Calculated properties

aqueous-phase F⁻ + Si(OH)3-Si(OH)3 step cleaving the Si-Si bond (cluster representation of silicon), plus 3 explicit H2O, etchant conc. 1 M, proceeding associatively
functional: ωB97M-V/C-PCM//B3LYP-D4
remark: this method missed its lab check; the change with temperature is unreliable
log10 of the Eyring rate per bond in s⁻¹ (80 °C, 1 mol/L of etchant): 3.2

reaction of the H2F3⁻ anion with Si(CH3)3–NHSiH3 (model compound for SiCN) that cleaves the Si–N linkage in water, explicit solvation by 3 extra waters, 1 molar etchant, direct channel, not via an adduct
functional: r2SCAN-D4/SMD//B3LYP-D4
remark: this method missed its lab check; the change with temperature is unreliable; ωB97M-V's Si-N barriers are far below those from measured etch rates
log10 of the Eyring rate per bond in s⁻¹ (80 °C, 1 mol/L of etchant): 3.4

Si(SiH3)3-Cl + HF2⁻ (Si-Cl cleavage in water, cluster model of halogen-etched Si), plus 2 explicit H2O, etchant conc. 1 M, proceeding associatively
functional: DLPNO-CCSD(T)/CBS//B3LYP-D4 plus ωB97M-V/SMD solvation
remark: this method missed its lab check; the change with temperature is unreliable; rough, as its top isn't a saddle
log10 of the Eyring rate per bond in s⁻¹ (80 °C, 1 mol/L of etchant): 8.3

Si-Si bond cleavage in Si(SiH3)3-SiH3 (a cluster model of silicon) by OH⁻ in aqueous solution, plus 3 explicit H2O, etchant conc. 1 M, proceeding associatively
functional: LC-ωPBE-D3(BJ)/SMD//B3LYP-D4
remark: this method missed its lab check; the change with temperature is unreliable
log10 of the Eyring rate per bond in s⁻¹ (80 °C, 1 mol/L of etchant): 0.0

Si–H bond of SiH(GeH3)2–H, a SiGe cluster model, cleaved by HF with H3O⁺ in water, reactants plus 3 explicit H2O, preformed etchant complex conc. 1 M, direct non-adduct route
functional: LC-ωPBE-D3(BJ)/SMD//B3LYP-D4
remark: this method missed its lab check; the change with temperature is unreliable
log10 of the Eyring rate per bond in s⁻¹ (80 °C, 1 mol/L of preassociated etchant): -3.8

the aqueous cleavage of the Si-O bond of SiH(CH3)2-OSiH3 (a cluster model of a silylated oxide or low-k film) by OH⁻, 3 further explicit waters, etchant at 1 mol/L, associative path
functional: DLPNO-CCSD(T)/CBS//B3LYP-D4 plus ωB97M-V/SMD solvation
remark: this method missed its lab check; the change with temperature is unreliable
log10 of the Eyring rate per bond in s⁻¹ (80 °C, 1 mol/L of etchant): 2.3

the aqueous cleavage of the Si-O bond of Si(OSiH3)(OH)F-OSiH3 (a cluster model of SiO2) by H2F3⁻, 3 further explicit waters, etchant at 1 mol/L, associative path
functional: PBE0-D3(BJ)/SMD//B3LYP-D4
remark: this method missed its lab check; the change with temperature is unreliable
log10 of the Eyring rate per bond in s⁻¹ (80 °C, 1 mol/L of etchant): 4.5

aqueous reaction of NH3 with Ti(OH)3-NHTi(OH)3 (a model cluster for the oxidised surface of titanium nitride) that breaks the Ti–N bond, with 3 extra explicit water molecules and 1 M etchant, route where the new group first attaches to the metal
functional: LC-ωPBE-D3(BJ)/SMD//B3LYP-D4
remark: this method missed its lab check; the change with temperature is unreliable; the metal has fewer neighbors than in many solids, so may react far more easily than its film; the metal may hold too few waters; ωB97M-V's barriers on metals are below measured ones; forms with a further bridge, which can be much lower, were left out
log10 of the Eyring rate per bond in s⁻¹ (80 °C, 1 mol/L of etchant): 7.6

the aqueous cleavage of the Si-O bond of Si(OH)2-O in the ring Si(OH)2O(SiH2O)4 (a cluster model of SiO2) by HF2⁻, 3 further explicit waters, etchant at 1 mol/L, associative path
functional: r2SCAN-D4/SMD//B3LYP-D4
remark: this method missed its lab check; the change with temperature is unreliable; rough, as its top isn't a saddle
log10 of the Eyring rate per bond in s⁻¹ (80 °C, 1 mol/L of etchant): 6.2

water-induced Si–O bond rupture in a low-κ organosilicate modeled as a Si(CH3)(OH)2-OSiH3 cluster in aqueous solution, associative pathway in pure water, 6 extra explicit H2O
functional: PBE0-D3(BJ)/SMD//B3LYP-D4
remark: this method missed its lab check; the change with temperature is unreliable
log10 of the Eyring rate per bond in s⁻¹ (80 °C, in pure water): -2.5
log10 of the Eyring rate per bond in s⁻¹ (160 °C, in pure water): -1.7

Si–N bond-breaking reaction between HF2⁻ and a cluster mimicking silicon nitride (SiF3-N(SiH3)2) under aqueous conditions, 1 extra explicit H2O, etchant concentration 1 mol/L, stepwise via adduct
functional: LC-ωPBE-D3(BJ)/SMD//B3LYP-D4
remark: this method missed its lab check; the change with temperature is unreliable; with so few waters the barrier may be far off; ωB97M-V's Si-N barriers are far below those from measured etch rates
log10 of the Eyring rate per bond in s⁻¹ (80 °C, 1 mol/L of etchant): 5.4

H3PO4-mediated Ge–Si bond hydrolysis in Ge(SiH3)2(OH)–SiH3 (SiGe cluster model) in water, explicit solvation by 3 extra waters, 1 molar etchant, direct channel, not via an adduct
functional: LC-ωPBE-D3(BJ)/SMD//B3LYP-D4
remark: this method missed its lab check; the change with temperature is unreliable; ωB97M-V's barriers for Ge and SiGe are far above those from measured etch rates
log10 of the Eyring rate per bond in s⁻¹ (80 °C, 1 mol/L of etchant): -15.1
log10 of the Eyring rate per bond in s⁻¹ (160 °C, 1 mol/L of etchant): -11.7

combined attack of H3PO4 and H3O⁺ on a Si(OH)2F-OSiH3 cluster representing SiO2 with Si–O bond rupture in aqueous medium, associative mechanism, 3 additional explicit waters, preformed etchant complex at 1 mol/L
functional: PBE0-D3(BJ)/SMD//B3LYP-D4
remark: this method missed its lab check; the change with temperature is unreliable
log10 of the Eyring rate per bond in s⁻¹ (80 °C, 1 mol/L of preassociated etchant): 0.8
log10 of the Eyring rate per bond in s⁻¹ (160 °C, 1 mol/L of preassociated etchant): 0.9

reaction of the OH⁻ anion with GeH2(SiH3)–SiH3 (model compound for SiGe) that cleaves the Ge–Si linkage in water, explicit solvation by 2 extra waters, 1 molar etchant, direct channel, not via an adduct
functional: LC-ωPBE-D3(BJ)/SMD//B3LYP-D4
remark: this method missed its lab check; the change with temperature is unreliable; ωB97M-V's barriers for Ge and SiGe are far above those from measured etch rates
log10 of the Eyring rate per bond in s⁻¹ (80 °C, 1 mol/L of etchant): -5.2

titanium silicate model compound Si(OH)3-OTi(OH)3 undergoing Si–O cleavage by HF combined with H3O⁺ in aqueous medium, associative mechanism, 3 additional explicit waters, preformed etchant complex at 1 mol/L
functional: LC-ωPBE-D3(BJ)/SMD//B3LYP-D4
remark: this method missed its lab check; the change with temperature is unreliable; the metal has fewer neighbors than in many solids, so may react far more easily than its film; the metal may hold too few waters; forms with a further bridge, which can be much lower, were left out
log10 of the Eyring rate per bond in s⁻¹ (80 °C, 1 mol/L of preassociated etchant): 7.7

H3O⁺-promoted acid hydrolysis of the Si-Br bond of the halogen-etched Si model cluster Si(SiH3)3-Br in water, plus 3 explicit H2O, etchant conc. 1 M, proceeding associatively
functional: ωB97M-V/SMD//B3LYP-D4
remark: this method missed its lab check; rough, as its top isn't a saddle; probably too high, as the hydronium must stay beside the bond
log10 of the Eyring rate per bond in s⁻¹ (25 °C, 1 mol/L of etchant): -1.8
log10 of the second-order Eyring rate constant per bond in L mol⁻¹ s⁻¹ (25 °C, dilute limit): -1.8

oxidation of the Si-Si bond in the silicon cluster model SiH(SiH3)2-SiH3 by H2O2 in aqueous solution, oxidation in a single concerted step, etchant 1 M, no additional explicit water
functional: ωB97M-V/C-PCM//B3LYP-D4
remark: this method missed its lab check; the change with temperature is unreliable
log10 of the Eyring rate per bond in s⁻¹ (80 °C, 1 mol/L of etchant): -13.3

the aqueous oxidation of the Si-H bond of Si(OSiH3)2(SiH3)-H (a cluster model of silicon's native oxide) by ClO⁻, 3 further explicit waters, etchant at 1 mol/L, multistep oxidation
functional: LC-ωPBE-D3(BJ)/SMD//B3LYP-D4
remark: this method missed its lab check; the change with temperature is unreliable; only the oxidant's O transfer was searched, and its Cl transfer may be much faster
log10 of the Eyring rate per bond in s⁻¹ (80 °C, 1 mol/L of etchant): -1.8

the aqueous oxidation of the Si-Si bond of SiH3-SiH3 (a cluster model of silicon) by HO2⁻, 2 further explicit waters, etchant at 1 mol/L, multistep oxidation
functional: DLPNO-CCSD(T)/CBS//B3LYP-D4 plus ωB97M-V/SMD solvation
remark: this method missed its lab check; the change with temperature is unreliable
log10 of the Eyring rate per bond in s⁻¹ (80 °C, 1 mol/L of etchant): 4.3

aqueous-phase hydrolysis of the Si-N linkage by water in the SiF3-NHBH2 cluster representing SiBN, associative pathway in pure water, 3 extra explicit H2O
functional: DLPNO-CCSD(T)/CBS//B3LYP-D4 plus ωB97M-V/SMD solvation
remark: this method missed its lab check; the change with temperature is unreliable; ωB97M-V's Si-N barriers are far below those from measured etch rates
log10 of the Eyring rate per bond in s⁻¹ (80 °C, in pure water): 2.4
log10 of the Eyring rate per bond in s⁻¹ (160 °C, in pure water): 2.9

aqueous-phase hydrolysis of the Si-O linkage by water in the Si(OSiH3)F2-OSiH3 cluster representing SiO2, associative pathway in pure water, 6 extra explicit H2O
functional: r2SCAN-D4/SMD//B3LYP-D4
remark: this method missed its lab check; the change with temperature is unreliable
log10 of the Eyring rate per bond in s⁻¹ (80 °C, in pure water): 5.5
log10 of the Eyring rate per bond in s⁻¹ (160 °C, in pure water): 5.0

water attack on the SiN_x model cluster SiF3-NHSiF3 in the aqueous phase with rupture of the Si–N bond, associative pathway in pure water, 3 extra explicit H2O
functional: ωB97M-V/C-PCM//B3LYP-D4
remark: this method missed its lab check; the change with temperature is unreliable; ωB97M-V's Si-N barriers are far below those from measured etch rates
log10 of the Eyring rate per bond in s⁻¹ (80 °C, in pure water): 7.8
log10 of the Eyring rate per bond in s⁻¹ (160 °C, in pure water): 7.1

HO2⁻ oxidation of the Si–C bond of the low-k organosilicate model cluster Si(OH)2F–CH3 in water, stepwise oxidative pathway, 1 M etchant, 3 added explicit waters
functional: LC-ωPBE-D3(BJ)/SMD//B3LYP-D4
remark: this method missed its lab check; the change with temperature is unreliable
log10 of the Eyring rate per bond in s⁻¹ (80 °C, 1 mol/L of etchant): -10.7

Si–H bond cleavage in the silicon cluster model SiH(SiH3)(OH)-H by HF2⁻ in aqueous solution, plus 3 explicit H2O, etchant conc. 1 M, proceeding associatively
functional: LC-ωPBE-D3(BJ)/SMD//B3LYP-D4
remark: this method missed its lab check; the change with temperature is unreliable
log10 of the Eyring rate per bond in s⁻¹ (80 °C, 1 mol/L of etchant): 2.3

combined attack of H3PO4 and H3O⁺ on a Si(OSiH3)F2-OSiH3 cluster representing SiO2 with Si–O bond rupture in aqueous medium, associative mechanism, 3 additional explicit waters, preformed etchant complex at 1 mol/L
functional: r2SCAN-D4/SMD//B3LYP-D4
remark: this method missed its lab check; the change with temperature is unreliable
log10 of the Eyring rate per bond in s⁻¹ (80 °C, 1 mol/L of preassociated etchant): 0.6
log10 of the Eyring rate per bond in s⁻¹ (160 °C, 1 mol/L of preassociated etchant): 0.9

Si-C bond rupture in the SiF3-CF3 model cluster by F⁻(aq), representing a pristine or plasma-processed low-k film, plus 3 explicit H2O, etchant conc. 1 M, proceeding associatively
functional: LC-ωPBE-D3(BJ)/SMD//B3LYP-D4
remark: this method missed its lab check; the change with temperature is unreliable
log10 of the Eyring rate per bond in s⁻¹ (80 °C, 1 mol/L of etchant): -5.3

Si–H oxidation reaction between SiH(OH)2-H and CH3C(O)OOH in water, stepwise oxidative pathway, 1 M etchant, 3 added explicit waters
functional: LC-ωPBE-D3(BJ)/SMD//B3LYP-D4
remark: this method missed its lab check; the change with temperature is unreliable
log10 of the Eyring rate per bond in s⁻¹ (80 °C, 1 mol/L of etchant): -5.6

aqueous oxidation of the Si-Si bond of SiH(OSiH3)(SiH3)-SiH3 (a cluster model of silicon's native oxide) by ClO⁻, extra explicit H2O: 3, etchant: 1 mol/L, mechanism: one-step oxidation
functional: r2SCAN-D4/SMD//B3LYP-D4
remark: this method missed its lab check; the change with temperature is unreliable; only the oxidant's O transfer was searched, and its Cl transfer may be much faster
log10 of the Eyring rate per bond in s⁻¹ (80 °C, 1 mol/L of etchant): 5.0

Si-H oxidation of SiH3-H by ClO⁻(aq), stepwise oxidative pathway, 1 M etchant, 3 added explicit waters
functional: PBE0-D3(BJ)/SMD//B3LYP-D4
remark: this method missed its lab check; the change with temperature is unreliable; only the oxidant's O transfer was searched, and its Cl transfer may be much faster
log10 of the Eyring rate per bond in s⁻¹ (80 °C, 1 mol/L of etchant): 0.6

Si-Si bond cleavage in Si(SiH3)(OH)2-SiH3 (a cluster model of silicon) by OH⁻ in aqueous solution, plus 4 explicit H2O, etchant conc. 1 M, proceeding associatively
functional: DLPNO-CCSD(T)/CBS//B3LYP-D4 plus ωB97M-V/SMD solvation
remark: this method missed its lab check; the change with temperature is unreliable
log10 of the Eyring rate per bond in s⁻¹ (80 °C, 1 mol/L of etchant): 3.6

reaction in which aqueous H2O2 oxidizes the silicon–silicon bond of the Si(SiH3)(SnH3)(OH)-SiH3 cluster model for SiGeSn, stepwise oxidative pathway, 1 M etchant, 3 added explicit waters
functional: LC-ωPBE-D3(BJ)/SMD//B3LYP-D4
remark: this method missed its lab check; the change with temperature is unreliable
log10 of the Eyring rate per bond in s⁻¹ (80 °C, 1 mol/L of etchant): -9.3

water attack on the SiN_x model cluster SiF3-N(SiH3)2 in the aqueous phase with rupture of the Si–N bond, with 1 more explicit water, in pure H2O, adduct-forming associative path
functional: DLPNO-CCSD(T)/CBS//B3LYP-D4 plus ωB97M-V/SMD solvation
remark: this method missed its lab check; the change with temperature is unreliable; ωB97M-V's Si-N barriers are far below those from measured etch rates
log10 of the Eyring rate per bond in s⁻¹ (80 °C, in pure water): 0.0
log10 of the Eyring rate per bond in s⁻¹ (160 °C, in pure water): 0.8